Simulation summary

Formula & Case & Theory & Remark & Shortest distance from the molecule's Hf to an inhibitor's O [Å] & Precursor Hf height relative to the top of the undisturbed layer (highest heavy atom) [Å] & net Bader charge on the adsorbed molecule [e] \\
\hline
amorphous HfO2 with 6.7 OH per nm² & tetrakis(dimethylamido)hafnium adsorbed on a full inhibitor layer of HCOOH (bound by HCOOH + OH* → CHO2* + H2O; 6.7 per nm²), 1.19 nm² cell & r2SCAN+rVV10 & one patch of a glass that a learned potential made & 2.35 & 2.2 & 0.03 \\